{"formula": "hydrogen interstitial defect in amorphous In-Ga-Zn oxide of metal composition In:Ga:Zn = 1:3:2", "case": "168-atom sample no. 6", "xc": "r2SCAN", "remark": "a learned potential made the glass; the activation energy is too high, to judge by measurements", "effective long-range hopping barrier with the deepest site as energy zero, charge +1 [eV]": 1.24}
{"formula": "IrAl", "sg": "Pm-3m", "case": "freestanding NW (wire axis ∥ [110], D = 1.84 nm), 84 atoms per repeat, as Al42Ir42, 300 K, current along the wire", "xc": "RPBE on rescaled r2SCAN geometries", "remark": "not checked against measurements; the k-mesh may miscount a channel", "Sharvin conductance [G₀]": 11.1, "ballistic conductance per unit area [×10¹⁵ S/m²]": 0.315, "ballistic conductance per unit area relative to bulk": 0.980, "σ/σ_bulk (same constant τ)": 0.426}
{"formula": "the reaction RhCp(CO)2* → Rh(cyclo[CCHCHCHCH])(CO)2* + H* on Rh(111) precovered with 3.8 NH per nm²", "case": "1.57 nm² cell", "xc": "harmonic transition-state theory on RPBE//rev-vdW-DF2", "remark": "may be too fast, as any rise to the separated fragments isn't counted", "decadic logarithm of the forward rate coefficient in s⁻¹ at 200 °C": 3.9, "decadic logarithm of the forward rate coefficient in s⁻¹ at 300 °C": 5.4, "decadic logarithm of the forward rate coefficient in s⁻¹ at 400 °C": 6.6, "common logarithm of the reaction probability per surface collision from the gas phase at 300 °C, layer blocking not included": -5.0}
{"formula": "Ti(0001) with 7.6 F/nm² on the terrace", "case": "etch step *TiF + *F → TiF2(g) (the Ti is an adatom, and takes F from the terrace), 1.19 nm² cell", "xc": "rev-vdW-DF2//r2SCAN+rVV10", "remark": "not checked against measurements; its electronic state is in doubt; r2SCAN+rVV10's magnetism here may be an artefact; the initial surface has a lower form; the open-shell product is less sure", "overall energy barrier, desorption included (largest energy rise from any state to any later state) [eV]": 4.29}